With r²SCAN+U, we obtain for NaLaVO₄ (space group Cmcm) a magnetic moment per atom of 0.00 μB/atom. Calculations on CuFeCl4 (space group I-4) with r2SCAN meta-GGA yield a magnetic moment per atom of 0.00 μB/atom. With r2SCAN meta-GGA, we obtain for LiCaPO4 (space group P31c) a magnetic moment per atom of 0.00 μB/atom. Calculations on GdScB₄ (space group P6/mmm) with r2SCAN meta-GGA yield a magnetic moment per atom of 1.23 μB/atom. Calculations on Sc₄TiNi₂Si (space group Ima2) with GGA-PBE yield a magnetic moment per atom of 0.00 μB/atom. Calculations on Ti₄MnBi₂ (space group I4/mcm) with r²SCAN+rVV10 yield a magnetic moment per atom of 0.14 μB/atom. With r²SCAN+U, we obtain for Ag₃Fe₄O₈ (space group C2/m) (remark: the magnetic order is undecided) a magnetic moment per atom of 0.06 μB/atom. Calculations on UMgSn (space group P4/nmm) with GGA-PBE yield a magnetic moment per atom of 1.22 μB/atom. Calculations on LaMoBO₆ (space group P2₁) with GGA-PBE yield a magnetic moment per atom of 0.00 μB/atom. With r2SCAN meta-GGA, we obtain for PbZrF₈ (space group P422) a magnetic moment per atom of 0.00 μB/atom. Calculations on Sc2NiSi2 (space group C2/m) with GGA-PBE yield a magnetic moment per atom of 0.08 μB/atom. Calculations on CsMnO₄ (cesium permanganate) (space group Pnma) with r2SCAN meta-GGA yield a magnetic moment per atom of 0.00 μB/atom. With r2SCAN meta-GGA, we obtain for K3SiTe3 (space group C2/m) a magnetic moment per atom of 0.00 μB/atom. Calculations on KAgF₄ (potassium tetrafluoroargentate(III)) (space group I4/mcm) with r²SCANh yield a magnetic moment per atom of 0.00 μB/atom. With HSE06 hybrid DFT, we obtain for MgFe2O4 (space group Cmcm) a magnetic moment per atom of 0.00 μB/atom. In the lab, MgFe2O4 (spinel, Fd-3m) shows a saturation moment per atom of 0.157 μB (extrapolated to 0 K). Calculations on Y₂MnPd₃Si₄ (space group P4̄m2) with r2SCAN meta-GGA yield a magnetic moment per atom of 0.00 μB/atom.